Relaxed structures from a DFT study of Ru substituting for Ni at the coincidence interface of NiAl(110) with Ta-terminated WC-type TaN(0001)

They can include metastable forms and reference structures, such as a clean host or a free molecule. Learned potentials proposed many of the starting structures, and made any amorphous part.

A periodic cell (Al78N60Ni77RuTa80), relaxed in r2SCAN with the first 66 atoms held:
296
Lattice="-8.5906 8.0993 0 -5.7271 -12.149 0 -0.0582 0.4346 23.472" pbc="T T T"
Ni -6.718 -8.091 0.208
Ni -8.602 -3.862 0.227
Ni -9.191 -7.837 0.317
Ni -6.102 -4.305 0.259
Ni -3.56 -4.176 0.258
Ni -12.082 -3.805 0.308
Ni -11.728 -0.152 0.332
Ni -0.564 -0.095 0.284
Ni -8.913 0.208 0.302
Ni -9.167 4.173 0.252
Ni -5.968 4.305 0.345
Al -4.942 -9.923 0.364
Al -4.818 -6.424 0.356
Al -10.448 -5.653 0.384
Al -2.179 -2.166 0.442
Al -10.343 -2.115 0.378
Al -7.555 -1.764 0.414
Al -1.997 1.885 0.4
Al -10.459 2.085 0.374
Al -7.443 2.376 0.408
Al -7.668 6.096 0.378
Al -4.993 -2.033 0.492
Ni -3.462 -0.178 0.512
Ni -6.156 0.343 0.475
Al -4.598 2.141 0.517
Al -7.687 -6.005 0.758
N -4.347 -6.405 20.047
N -5.057 -9.253 20.054
N -7.192 -7.238 20.104
N -9.377 -5.212 20.108
N -6.496 -4.389 20.088
N -3.619 -3.574 20.053
N -11.529 -3.186 20.069
N -8.662 -2.391 20.101
N -5.774 -1.571 20.094
N -2.891 -0.736 20.09
N -10.801 -0.348 20.075
N -7.946 0.446 20.101
N -5.075 1.257 20.11
N -2.199 2.089 20.079
N -10.095 2.502 20.054
N -7.24 3.281 20.074
N -4.354 4.089 20.077
N -9.35 5.323 20.077
N -6.504 6.116 20.08
N -8.64 8.171 20.066
Ta -6.258 -10.439 21.516
Ta -8.389 -8.433 21.543
Ta -5.473 -7.631 21.539
Ta -10.57 -6.49 21.504
Ta -4.807 -4.744 21.475
Ta -12.706 -4.4 21.525
Ta -6.971 -2.798 21.55
Ta -4.045 -1.955 21.532
Ta -12.017 -1.556 21.528
Ta -1.183 -1.141 21.531
Ta -9.159 -0.771 21.541
Ta -11.3 1.288 21.519
Ta -8.502 2.066 21.524
Ta -5.632 2.887 21.543
Ta -10.563 4.123 21.522
Ta -7.689 4.861 21.549
Ta -7.681 -5.612 21.599
Ta -9.924 -3.611 21.555
Ta -6.274 0.002 21.598
Ta -3.388 0.92 21.597
Ni -3.386 -6.099 2.346
Ni -11.931 -1.969 2.34
Ni -6.302 -10.107 2.407
Al -4.819 -8.114 2.396
Ni -11.886 -5.929 2.37
Al -13.409 -3.987 2.358
Al -4.813 -4.047 2.417
Al -1.969 -4.038 2.37
Al -10.447 -3.921 2.402
Ni -8.969 -1.924 2.425
Al -1.953 -0.009 2.425
Al -10.44 0.057 2.371
Al -7.611 0.136 2.441
Ni -9.021 2.128 2.373
Al -7.601 4.182 2.382
Ni -9.118 6.116 2.377
Al -7.701 -8.066 2.474
Ni -6.169 -6.07 2.54
Al -7.589 -3.966 2.475
Ni -3.459 -2.008 2.508
Ni -6.23 -1.928 2.535
Al -4.803 0.072 2.509
Ni -6.151 2.145 2.487
Ni -3.336 2.057 2.522
Al -4.761 4.157 2.46
Ni -9.133 -5.987 2.584
Ni -11.943 -3.953 4.381
Ni -3.359 -3.964 4.422
Al -13.377 -1.959 4.393
Al -10.492 -1.956 4.408
Al -1.916 -1.969 4.441
Ni -0.491 0.048 4.416
Ni -11.914 0.051 4.388
Ni -9.057 0.074 4.448
Al -10.503 2.093 4.39
Ni -9.074 4.126 4.372
Al -7.629 6.142 4.405
Al -7.645 -10.064 4.481
Ni -9.097 -8.019 4.521
Ni -6.224 -8.031 4.459
Al -10.547 -5.998 4.521
Al -7.65 -6.008 4.528
Al -4.755 -6.021 4.469
Ni -9.072 -3.992 4.483
Ni -6.221 -3.993 4.516
Al -7.652 -1.96 4.512
Al -4.812 -1.959 4.527
Ni -3.365 0.047 4.502
Ni -6.229 0.086 4.503
Al -7.648 2.11 4.461
Al -4.774 2.093 4.522
Ni -6.199 4.086 4.474
Ni -6.198 -10.017 6.439
Al -4.745 -8.017 6.434
Ni -3.33 -5.97 6.44
Al -13.384 -3.971 6.41
Ni -11.934 -1.966 6.417
Al -10.506 0.068 6.433
Al -10.488 4.13 6.425
Al -7.627 4.115 6.447
Ni -9.047 6.145 6.446
Al -7.64 -8.007 6.515
Ni -11.971 -5.987 6.519
Ni -6.2 -6.01 6.529
Al -10.528 -3.998 6.476
Al -7.663 -3.989 6.55
Al -4.799 -3.97 6.47
Ni -9.11 -1.985 6.493
Ni -3.322 -1.96 6.487
Al -7.683 0.059 6.501
Al -4.766 0.074 6.518
Al -1.912 0.085 6.455
Ni -9.099 2.108 6.46
Ni -6.224 2.084 6.531
Ni -3.333 2.124 6.511
Ni -9.098 -6.012 6.578
Ni -6.241 -1.967 6.551
Al -4.801 4.12 6.555
Ni -12.031 -4.009 8.435
Ni -3.385 -3.938 8.388
Al -13.368 -1.933 8.439
Ni -11.887 0.041 8.438
Ni -0.509 0.124 8.413
Ni -9.022 4.098 8.399
Al -7.606 -9.973 8.521
Ni -6.133 -7.959 8.473
Al -4.735 -5.962 8.502
Al -10.534 -2.024 8.505
Al -1.854 -1.913 8.489
Ni -9.149 0.028 8.52
Ni -3.277 0.107 8.527
Al -10.545 2.08 8.481
Al -7.713 2.054 8.55
Al -7.673 6.109 8.537
Ni -9.046 -7.994 8.581
Al -10.577 -6.058 8.576
Al -7.622 -5.949 8.584
Ni -9.143 -4.015 8.57
Ni -6.169 -3.937 8.581
Al -7.705 -1.987 8.595
Al -4.723 -1.915 8.556
Ru -6.232 0.064 8.558
Al -4.723 2.104 8.589
Ni -6.265 4.048 8.6
Al -10.52 4.148 10.201
Al -13.587 -4.01 10.444
Ni -12.005 -2.197 10.444
Ni -6.121 -9.77 10.479
Al -4.58 -7.955 10.462
Al -10.778 -4.209 10.511
Al -1.849 0.276 10.542
Al -7.447 -7.758 10.553
Ni -5.981 -5.825 10.601
Ni -3.471 -5.764 10.623
Al -7.675 -4.024 10.582
Al -4.725 -3.617 10.581
Al -10.58 -0.125 10.55
Al -4.654 -0.088 10.584
Al -7.821 0.225 10.592
Ni -6.015 1.918 10.64
Al -7.696 3.726 10.606
Al -4.756 4.124 10.588
Ni -9.167 -5.96 10.701
Ni -9.185 -2.127 10.678
Ni -6.388 -1.795 10.666
Ni -2.891 -1.83 10.729
Ni -3.177 2.267 10.674
Ni -8.971 5.879 10.703
Ni -6.45 5.964 10.704
Ni -9.613 2.051 10.772
Ta -6.286 -10.525 12.832
Ta -11.987 -1.507 12.827
Ta -10.553 4.106 12.83
Ta -8.498 -8.456 12.912
Ta -5.63 -7.647 12.891
Ta -10.556 -6.404 12.904
Ta -7.681 -5.669 12.886
Ta -4.844 -4.878 12.926
Ta -12.636 -4.39 12.888
Ta -9.772 -3.566 12.897
Ta -6.977 -2.783 12.909
Ta -4.191 -1.997 12.875
Ta -1.246 -1.182 12.883
Ta -9.112 -0.721 12.907
Ta -6.277 0.063 12.902
Ta -3.428 0.85 12.89
Ta -11.252 1.281 12.878
Ta -8.327 2.092 12.89
Ta -5.569 2.914 12.914
Ta -7.67 4.975 12.956
N -5.077 -9.272 14.321
N -3.65 -3.595 14.323
N -11.481 -3.164 14.332
N -2.934 -0.77 14.331
N -10.788 -0.342 14.342
N -2.221 2.068 14.336
N -10.055 2.48 14.321
N -9.36 5.33 14.343
N -8.64 8.15 14.331
N -7.237 -7.249 14.366
N -4.354 -6.442 14.354
N -9.345 -5.206 14.353
N -6.503 -4.416 14.357
N -8.639 -2.36 14.363
N -5.799 -1.569 14.362
N -7.914 0.465 14.373
N -5.07 1.273 14.358
N -7.208 3.315 14.385
N -4.363 4.123 14.38
N -6.48 6.146 14.372
Ta -11.986 -1.562 15.749
Ta -10.556 4.106 15.743
Ta -6.261 -10.477 15.75
Ta -8.412 -8.454 15.781
Ta -5.548 -7.649 15.764
Ta -10.552 -6.415 15.787
Ta -7.694 -5.615 15.782
Ta -4.83 -4.809 15.771
Ta -12.699 -4.387 15.764
Ta -9.835 -3.581 15.775
Ta -6.976 -2.782 15.785
Ta -4.115 -1.972 15.765
Ta -1.253 -1.157 15.762
Ta -9.121 -0.748 15.779
Ta -6.259 0.057 15.786
Ta -3.399 0.861 15.774
Ta -11.269 1.271 15.759
Ta -8.406 2.087 15.777
Ta -5.545 2.894 15.79
Ta -7.693 4.923 15.79
N -5.066 -9.26 17.198
N -7.216 -7.234 17.222
N -4.351 -6.428 17.202
N -9.358 -5.207 17.226
N -6.505 -4.403 17.222
N -3.631 -3.585 17.201
N -11.508 -3.18 17.208
N -8.646 -2.374 17.225
N -5.782 -1.565 17.224
N -2.919 -0.751 17.214
N -10.794 -0.349 17.207
N -7.929 0.459 17.226
N -5.065 1.266 17.23
N -2.204 2.077 17.213
N -10.079 2.49 17.2
N -7.215 3.293 17.227
N -4.352 4.101 17.227
N -9.366 5.323 17.207
N -6.498 6.136 17.219
N -8.645 8.159 17.201
Ta -6.259 -10.467 18.643
Ta -5.544 -7.632 18.648
Ta -4.829 -4.797 18.638
Ta -12.704 -4.398 18.648
Ta -11.988 -1.561 18.644
Ta -11.273 1.276 18.641
Ta -10.555 4.115 18.638
Ta -8.407 -8.448 18.664
Ta -10.556 -6.427 18.66
Ta -7.693 -5.614 18.683
Ta -9.842 -3.591 18.666
Ta -6.98 -2.778 18.67
Ta -4.109 -1.958 18.657
Ta -1.246 -1.15 18.652
Ta -9.127 -0.758 18.664
Ta -6.26 0.051 18.68
Ta -3.396 0.868 18.673
Ta -8.413 2.076 18.657
Ta -5.547 2.88 18.671
Ta -7.695 4.916 18.66

A periodic cell (Al78N60Ni77RuTa80), relaxed in r2SCAN with the first 66 atoms held:
296
Lattice="-8.5906 8.0993 0 -5.7271 -12.149 0 -0.0582 0.4346 23.472" pbc="T T T"
Ni -6.718 -8.091 0.208
Ni -8.602 -3.862 0.227
Ni -9.191 -7.837 0.317
Ni -6.102 -4.305 0.259
Ni -3.56 -4.176 0.258
Ni -12.082 -3.805 0.308
Ni -11.728 -0.152 0.332
Ni -0.564 -0.095 0.284
Ni -8.913 0.208 0.302
Ni -9.167 4.173 0.252
Ni -5.968 4.305 0.345
Al -4.942 -9.923 0.364
Al -4.818 -6.424 0.356
Al -10.448 -5.653 0.384
Al -2.179 -2.166 0.442
Al -10.343 -2.115 0.378
Al -7.555 -1.764 0.414
Al -1.997 1.885 0.4
Al -10.459 2.085 0.374
Al -7.443 2.376 0.408
Al -7.668 6.096 0.378
Al -4.993 -2.033 0.492
Ni -3.462 -0.178 0.512
Ni -6.156 0.343 0.475
Al -4.598 2.141 0.517
Al -7.687 -6.005 0.758
N -4.347 -6.405 20.047
N -5.057 -9.253 20.054
N -7.192 -7.238 20.104
N -9.377 -5.212 20.108
N -6.496 -4.389 20.088
N -3.619 -3.574 20.053
N -11.529 -3.186 20.069
N -8.662 -2.391 20.101
N -5.774 -1.571 20.094
N -2.891 -0.736 20.09
N -10.801 -0.348 20.075
N -7.946 0.446 20.101
N -5.075 1.257 20.11
N -2.199 2.089 20.079
N -10.095 2.502 20.054
N -7.24 3.281 20.074
N -4.354 4.089 20.077
N -9.35 5.323 20.077
N -6.504 6.116 20.08
N -8.64 8.171 20.066
Ta -6.258 -10.439 21.516
Ta -8.389 -8.433 21.543
Ta -5.473 -7.631 21.539
Ta -10.57 -6.49 21.504
Ta -4.807 -4.744 21.475
Ta -12.706 -4.4 21.525
Ta -6.971 -2.798 21.55
Ta -4.045 -1.955 21.532
Ta -12.017 -1.556 21.528
Ta -1.183 -1.141 21.531
Ta -9.159 -0.771 21.541
Ta -11.3 1.288 21.519
Ta -8.502 2.066 21.524
Ta -5.632 2.887 21.543
Ta -10.563 4.123 21.522
Ta -7.689 4.861 21.549
Ta -7.681 -5.612 21.599
Ta -9.924 -3.611 21.555
Ta -6.274 0.002 21.598
Ta -3.388 0.92 21.597
Ni -11.925 -1.971 2.342
Ni -6.3 -10.104 2.407
Al -4.808 -8.112 2.396
Ni -3.374 -6.099 2.35
Ni -11.881 -5.935 2.372
Al -13.406 -3.985 2.356
Al -4.801 -4.044 2.412
Al -1.962 -4.036 2.376
Al -10.438 -3.918 2.398
Ni -8.958 -1.922 2.427
Al -1.954 -0.005 2.429
Al -10.431 0.059 2.376
Ni -9.015 2.128 2.378
Al -7.599 4.182 2.379
Ni -9.12 6.118 2.385
Al -7.693 -8.064 2.472
Ni -6.157 -6.063 2.532
Al -7.575 -3.959 2.462
Ni -3.454 -2.003 2.511
Ni -6.217 -1.92 2.541
Al -7.6 0.139 2.452
Al -4.797 0.078 2.52
Ni -6.144 2.149 2.495
Ni -3.332 2.06 2.526
Al -4.749 4.158 2.453
Ni -9.126 -5.983 2.577
Ni -6.215 -8.021 4.448
Ni -3.357 -3.959 4.426
Ni -11.933 -3.947 4.372
Al -13.373 -1.953 4.393
Al -1.916 -1.966 4.449
Al -10.475 -1.948 4.407
Ni -11.904 0.053 4.4
Ni -0.487 0.053 4.413
Al -10.488 2.1 4.4
Ni -9.059 4.135 4.381
Al -7.619 6.152 4.399
Al -7.638 -10.059 4.488
Ni -9.085 -8.014 4.516
Al -10.523 -5.983 4.51
Al -7.639 -6.005 4.517
Al -4.742 -6.02 4.464
Ni -9.044 -3.977 4.464
Ni -6.203 -4.01 4.485
Al -4.805 -1.951 4.539
Al -7.626 -1.948 4.518
Ni -9.041 0.08 4.457
Ni -6.211 0.098 4.539
Ni -3.354 0.052 4.519
Al -7.629 2.12 4.473
Al -4.764 2.101 4.535
Ni -6.181 4.117 4.45
Ni -6.193 -10.028 6.45
Al -4.749 -8.011 6.433
Ni -3.328 -5.961 6.44
Al -13.368 -3.961 6.4
Al -10.492 -3.973 6.448
Ni -11.922 -1.943 6.408
Al -10.491 0.088 6.437
Al -10.477 4.136 6.434
Al -7.592 4.121 6.441
Ni -9.026 6.144 6.432
Al -7.625 -8.008 6.513
Ni -11.937 -5.965 6.49
Ni -6.194 -6 6.516
Al -7.636 -3.968 6.533
Al -4.803 -3.952 6.466
Ni -9.07 -1.953 6.49
Ni -3.324 -1.946 6.509
Al -7.65 0.081 6.539
Al -1.892 0.083 6.468
Ni -9.069 2.122 6.476
Ni -3.318 2.114 6.53
Ni -9.073 -6.001 6.565
Ni -6.224 -1.924 6.581
Al -4.761 0.081 6.566
Ni -6.193 2.079 6.557
Al -4.777 4.126 6.551
Ni -11.975 -3.947 8.38
Ni -3.396 -3.935 8.381
Al -13.367 -1.915 8.436
Ni -11.899 0.063 8.437
Ni -0.465 0.055 8.432
Ni -8.966 4.113 8.399
Al -7.563 -9.981 8.54
Ni -6.127 -7.941 8.485
Al -4.738 -5.943 8.497
Ni -9.109 -3.983 8.538
Al -10.502 -1.982 8.474
Al -1.843 -1.926 8.48
Ni -9.148 0.057 8.525
Ni -3.227 0.12 8.545
Al -10.533 2.104 8.469
Al -7.585 6.132 8.504
Ni -9.014 -7.998 8.576
Al -10.539 -6.044 8.559
Al -7.613 -5.931 8.579
Ni -6.175 -3.907 8.582
Al -7.679 -1.944 8.588
Al -4.726 -1.874 8.568
Ni -6.223 0.079 8.613
Al -7.677 2.038 8.553
Al -4.701 2.086 8.589
Ni -6.225 4.029 8.596
Al -10.495 4.168 10.182
Al -13.508 -3.886 10.41
Ni -11.951 -2.121 10.398
Ni -6.09 -9.702 10.532
Al -4.558 -7.902 10.475
Al -10.747 -4.14 10.456
Al -10.566 -0.092 10.545
Al -7.457 -7.712 10.563
Ni -5.945 -5.8 10.607
Ni -3.422 -5.737 10.589
Al -7.682 -4.028 10.576
Al -4.71 -3.612 10.566
Al -4.647 -0.061 10.581
Al -7.812 0.214 10.589
Al -1.797 0.264 10.557
Ni -6.02 1.901 10.617
Al -7.669 3.733 10.594
Al -4.709 4.1 10.584
Ni -9.24 -5.933 10.716
Ni -9.154 -2.096 10.661
Ni -6.373 -1.771 10.651
Ni -2.953 -1.813 10.7
Ni -9.571 2.056 10.739
Ni -3.155 2.243 10.668
Ru -8.903 6.009 10.687
Ni -6.304 5.962 10.69
Ta -12.004 -1.515 12.816
Ta -10.565 4.106 12.821
Ta -6.301 -10.51 12.851
Ta -8.499 -8.46 12.916
Ta -5.643 -7.647 12.893
Ta -10.558 -6.413 12.907
Ta -7.69 -5.667 12.882
Ta -4.852 -4.871 12.916
Ta -12.647 -4.408 12.868
Ta -9.787 -3.572 12.888
Ta -6.987 -2.778 12.904
Ta -4.203 -1.988 12.873
Ta -1.277 -1.174 12.903
Ta -9.124 -0.722 12.905
Ta -6.285 0.065 12.904
Ta -3.435 0.856 12.897
Ta -11.262 1.285 12.87
Ta -8.336 2.085 12.887
Ta -5.573 2.912 12.914
Ta -7.671 4.966 12.949
N -5.085 -9.272 14.322
N -4.361 -6.441 14.348
N -3.657 -3.591 14.32
N -11.493 -3.169 14.324
N -2.952 -0.767 14.343
N -10.8 -0.344 14.333
N -2.229 2.069 14.345
N -10.062 2.482 14.315
N -9.366 5.329 14.341
N -8.65 8.144 14.332
N -7.244 -7.247 14.366
N -9.353 -5.208 14.351
N -6.512 -4.414 14.351
N -8.647 -2.362 14.356
N -5.808 -1.569 14.362
N -7.923 0.462 14.371
N -5.078 1.273 14.362
N -7.214 3.311 14.385
N -4.369 4.118 14.382
N -6.49 6.14 14.371
Ta -11.993 -1.563 15.744
Ta -10.563 4.105 15.741
Ta -6.266 -10.478 15.755
Ta -8.418 -8.453 15.784
Ta -5.553 -7.647 15.764
Ta -10.559 -6.416 15.788
Ta -7.7 -5.614 15.781
Ta -4.835 -4.808 15.766
Ta -12.705 -4.389 15.759
Ta -9.843 -3.582 15.77
Ta -6.984 -2.782 15.782
Ta -4.124 -1.973 15.767
Ta -1.261 -1.158 15.769
Ta -9.129 -0.75 15.777
Ta -6.268 0.056 15.787
Ta -3.408 0.861 15.779
Ta -11.276 1.271 15.755
Ta -8.413 2.086 15.775
Ta -5.551 2.894 15.791
Ta -7.699 4.921 15.789
N -5.069 -9.26 17.198
N -7.22 -7.233 17.222
N -4.355 -6.427 17.2
N -9.362 -5.207 17.225
N -6.509 -4.403 17.22
N -3.636 -3.585 17.2
N -11.513 -3.181 17.204
N -8.651 -2.375 17.223
N -5.788 -1.565 17.224
N -2.925 -0.752 17.217
N -10.8 -0.35 17.204
N -7.934 0.458 17.224
N -5.071 1.266 17.231
N -2.208 2.077 17.216
N -10.084 2.489 17.198
N -7.22 3.292 17.226
N -4.357 4.1 17.228
N -9.371 5.322 17.208
N -6.502 6.136 17.218
N -8.647 8.158 17.202
Ta -6.261 -10.467 18.644
Ta -5.546 -7.631 18.648
Ta -4.831 -4.797 18.637
Ta -12.706 -4.398 18.647
Ta -11.99 -1.561 18.642
Ta -11.275 1.276 18.64
Ta -10.557 4.114 18.637
Ta -8.409 -8.448 18.665
Ta -10.559 -6.427 18.66
Ta -7.695 -5.614 18.682
Ta -9.845 -3.592 18.664
Ta -6.983 -2.779 18.669
Ta -4.112 -1.959 18.657
Ta -1.248 -1.151 18.654
Ta -9.13 -0.759 18.663
Ta -6.263 0.051 18.68
Ta -3.398 0.868 18.675
Ta -8.416 2.075 18.657
Ta -5.55 2.88 18.672
Ta -7.697 4.916 18.659

A periodic cell (Al78N60Ni77RuTa80), relaxed in r2SCAN with the first 66 atoms held:
296
Lattice="-8.5906 8.0993 0 -5.7271 -12.149 0 -0.0582 0.4346 23.472" pbc="T T T"
Ni -6.718 -8.091 0.208
Ni -8.602 -3.862 0.227
Ni -9.191 -7.837 0.317
Ni -6.102 -4.305 0.259
Ni -3.56 -4.176 0.258
Ni -12.082 -3.805 0.308
Ni -11.728 -0.152 0.332
Ni -0.564 -0.095 0.284
Ni -8.913 0.208 0.302
Ni -9.167 4.173 0.252
Ni -5.968 4.305 0.345
Al -4.942 -9.923 0.364
Al -4.818 -6.424 0.356
Al -10.448 -5.653 0.384
Al -2.179 -2.166 0.442
Al -10.343 -2.115 0.378
Al -7.555 -1.764 0.414
Al -1.997 1.885 0.4
Al -10.459 2.085 0.374
Al -7.443 2.376 0.408
Al -7.668 6.096 0.378
Al -4.993 -2.033 0.492
Ni -3.462 -0.178 0.512
Ni -6.156 0.343 0.475
Al -4.598 2.141 0.517
Al -7.687 -6.005 0.758
N -4.347 -6.405 20.047
N -5.057 -9.253 20.054
N -7.192 -7.238 20.104
N -9.377 -5.212 20.108
N -6.496 -4.389 20.088
N -3.619 -3.574 20.053
N -11.529 -3.186 20.069
N -8.662 -2.391 20.101
N -5.774 -1.571 20.094
N -2.891 -0.736 20.09
N -10.801 -0.348 20.075
N -7.946 0.446 20.101
N -5.075 1.257 20.11
N -2.199 2.089 20.079
N -10.095 2.502 20.054
N -7.24 3.281 20.074
N -4.354 4.089 20.077
N -9.35 5.323 20.077
N -6.504 6.116 20.08
N -8.64 8.171 20.066
Ta -6.258 -10.439 21.516
Ta -8.389 -8.433 21.543
Ta -5.473 -7.631 21.539
Ta -10.57 -6.49 21.504
Ta -4.807 -4.744 21.475
Ta -12.706 -4.4 21.525
Ta -6.971 -2.798 21.55
Ta -4.045 -1.955 21.532
Ta -12.017 -1.556 21.528
Ta -1.183 -1.141 21.531
Ta -9.159 -0.771 21.541
Ta -11.3 1.288 21.519
Ta -8.502 2.066 21.524
Ta -5.632 2.887 21.543
Ta -10.563 4.123 21.522
Ta -7.689 4.861 21.549
Ta -7.681 -5.612 21.599
Ta -9.924 -3.611 21.555
Ta -6.274 0.002 21.598
Ta -3.388 0.92 21.597
Ni -3.378 -6.103 2.348
Ni -11.928 -1.971 2.339
Ni -6.305 -10.111 2.405
Al -4.817 -8.116 2.394
Ni -11.884 -5.938 2.375
Al -4.809 -4.052 2.412
Al -13.408 -3.989 2.355
Al -1.966 -4.04 2.372
Al -10.446 -3.922 2.399
Ni -8.963 -1.927 2.429
Al -1.958 -0.012 2.426
Al -10.433 0.055 2.372
Ni -9.016 2.124 2.377
Al -7.603 4.18 2.377
Ni -9.123 6.116 2.377
Al -7.704 -8.071 2.471
Ni -6.168 -6.073 2.537
Al -7.586 -3.968 2.468
Ni -3.46 -2.01 2.51
Ni -6.226 -1.934 2.541
Al -7.604 0.132 2.45
Al -4.809 0.068 2.517
Ni -3.34 2.047 2.522
Ni -6.152 2.143 2.493
Al -4.758 4.151 2.456
Ni -9.135 -5.99 2.579
Ni -11.939 -3.955 4.376
Ni -3.361 -3.969 4.42
Al -13.376 -1.961 4.387
Al -10.484 -1.959 4.407
Al -1.919 -1.974 4.445
Ni -11.906 0.046 4.385
Ni -0.495 0.047 4.408
Al -10.491 2.09 4.397
Ni -9.063 4.128 4.369
Al -7.632 6.144 4.401
Al -7.653 -10.066 4.481
Ni -9.104 -8.021 4.52
Ni -6.229 -8.035 4.453
Al -10.54 -5.996 4.52
Al -7.653 -6.016 4.523
Al -4.747 -6.03 4.46
Ni -9.063 -3.992 4.474
Ni -6.214 -4.021 4.489
Al -7.639 -1.965 4.52
Al -4.814 -1.963 4.536
Ni -3.369 0.042 4.507
Ni -9.049 0.071 4.454
Ni -6.226 0.081 4.539
Al -7.64 2.107 4.476
Al -4.78 2.09 4.532
Ni -6.199 4.106 4.452
Ni -6.202 -10.026 6.427
Al -4.754 -8.023 6.416
Ni -3.328 -5.976 6.434
Al -13.382 -3.975 6.394
Ni -11.929 -1.967 6.411
Al -10.504 0.061 6.432
Al -10.477 4.119 6.418
Al -7.619 4.098 6.447
Ni -9.041 6.136 6.444
Al -7.645 -8.013 6.508
Ni -11.973 -5.994 6.507
Ni -6.193 -6.01 6.515
Al -10.524 -3.999 6.466
Al -7.649 -3.988 6.538
Al -4.797 -3.966 6.458
Ni -9.094 -1.982 6.492
Ni -3.328 -1.957 6.497
Al -7.662 0.053 6.544
Al -1.908 0.076 6.452
Ni -9.083 2.076 6.487
Ni -3.341 2.106 6.519
Ni -9.097 -6.009 6.583
Ni -6.239 -1.947 6.579
Al -4.773 0.065 6.557
Ni -6.213 2.058 6.559
Al -4.801 4.111 6.552
Ni -12.044 -4.019 8.418
Ni -3.37 -3.938 8.37
Al -13.375 -1.937 8.419
Ni -11.929 0.051 8.413
Ni -0.483 0.107 8.4
Ni -9.015 4.078 8.402
Al -7.595 -9.981 8.514
Ni -6.135 -7.961 8.463
Al -4.732 -5.958 8.492
Ni -9.139 -4.05 8.536
Al -10.552 -2.024 8.49
Al -1.843 -1.92 8.482
Ni -9.171 0.023 8.525
Ni -3.235 0.104 8.53
Al -10.549 2.075 8.477
Al -7.664 6.087 8.535
Ni -9.037 -8 8.58
Al -10.581 -6.07 8.569
Al -7.61 -5.954 8.573
Ni -6.144 -3.936 8.556
Al -7.684 -1.979 8.588
Al -4.729 -1.889 8.557
Ni -6.219 0.067 8.605
Al -7.694 2.015 8.563
Al -4.719 2.077 8.585
Ni -6.256 4.016 8.597
Al -10.519 4.156 10.194
Al -13.575 -4.02 10.437
Ni -12.037 -2.175 10.429
Ni -6.111 -9.778 10.475
Al -4.594 -7.948 10.453
Al -10.781 -4.193 10.496
Al -10.609 -0.079 10.541
Al -1.833 0.273 10.541
Al -7.446 -7.759 10.551
Ni -5.961 -5.835 10.591
Ni -3.449 -5.77 10.61
Al -7.628 -4.053 10.565
Al -4.701 -3.629 10.553
Ni -6.343 -1.784 10.637
Al -4.639 -0.077 10.576
Al -7.822 0.2 10.594
Ni -6.023 1.884 10.62
Al -7.68 3.727 10.598
Al -4.747 4.112 10.582
Ni -9.179 -5.967 10.689
Ru -9.178 -2.116 10.691
Ni -2.89 -1.821 10.717
Ni -9.582 2.07 10.745
Ni -3.178 2.251 10.657
Ni -8.96 5.878 10.705
Ni -6.431 5.962 10.702
Ta -6.283 -10.524 12.83
Ta -11.985 -1.501 12.819
Ta -10.555 4.11 12.826
Ta -8.498 -8.462 12.91
Ta -5.633 -7.647 12.89
Ta -10.557 -6.406 12.902
Ta -7.686 -5.672 12.888
Ta -4.857 -4.869 12.916
Ta -12.639 -4.393 12.889
Ta -9.777 -3.571 12.901
Ta -6.98 -2.779 12.905
Ta -4.2 -1.996 12.866
Ta -1.247 -1.182 12.883
Ta -9.118 -0.698 12.924
Ta -6.277 0.064 12.905
Ta -3.426 0.852 12.89
Ta -11.257 1.293 12.88
Ta -8.331 2.087 12.888
Ta -5.567 2.91 12.911
Ta -7.668 4.972 12.954
N -5.077 -9.27 14.321
N -4.357 -6.438 14.35
N -3.652 -3.592 14.317
N -11.482 -3.163 14.334
N -2.935 -0.769 14.329
N -10.793 -0.339 14.348
N -2.221 2.067 14.336
N -10.056 2.485 14.322
N -9.359 5.33 14.341
N -8.64 8.149 14.33
N -7.238 -7.25 14.365
N -9.345 -5.21 14.359
N -6.509 -4.413 14.355
N -8.645 -2.357 14.357
N -5.802 -1.57 14.361
N -7.912 0.47 14.385
N -5.069 1.272 14.358
N -7.206 3.316 14.383
N -4.364 4.119 14.377
N -6.48 6.144 14.372
Ta -6.261 -10.477 15.75
Ta -11.988 -1.561 15.747
Ta -10.557 4.108 15.741
Ta -8.413 -8.454 15.78
Ta -5.549 -7.647 15.763
Ta -10.553 -6.416 15.787
Ta -7.695 -5.615 15.782
Ta -4.831 -4.806 15.766
Ta -12.7 -4.387 15.764
Ta -9.837 -3.582 15.778
Ta -6.978 -2.781 15.784
Ta -4.116 -1.971 15.763
Ta -1.254 -1.156 15.761
Ta -9.122 -0.747 15.786
Ta -6.26 0.058 15.787
Ta -3.4 0.861 15.773
Ta -11.272 1.274 15.759
Ta -8.406 2.089 15.778
Ta -5.545 2.894 15.789
Ta -7.693 4.924 15.788
N -5.067 -9.259 17.198
N -7.217 -7.234 17.222
N -4.353 -6.426 17.201
N -9.358 -5.208 17.227
N -6.505 -4.402 17.222
N -3.632 -3.584 17.199
N -11.51 -3.179 17.208
N -8.646 -2.374 17.226
N -5.782 -1.564 17.224
N -2.92 -0.751 17.213
N -10.797 -0.348 17.208
N -7.928 0.46 17.228
N -5.065 1.266 17.23
N -2.204 2.077 17.213
N -10.08 2.492 17.201
N -7.215 3.294 17.226
N -4.353 4.1 17.226
N -9.367 5.324 17.207
N -6.498 6.135 17.219
N -8.645 8.159 17.201
Ta -6.259 -10.467 18.642
Ta -5.545 -7.631 18.648
Ta -4.83 -4.796 18.637
Ta -12.704 -4.398 18.648
Ta -11.989 -1.56 18.644
Ta -11.274 1.277 18.641
Ta -10.555 4.115 18.637
Ta -8.408 -8.448 18.664
Ta -10.557 -6.428 18.66
Ta -7.693 -5.614 18.683
Ta -9.843 -3.591 18.666
Ta -6.981 -2.778 18.67
Ta -4.109 -1.958 18.656
Ta -1.246 -1.15 18.652
Ta -9.127 -0.758 18.665
Ta -6.26 0.051 18.681
Ta -3.396 0.868 18.673
Ta -8.413 2.077 18.658
Ta -5.547 2.88 18.671
Ta -7.695 4.916 18.659
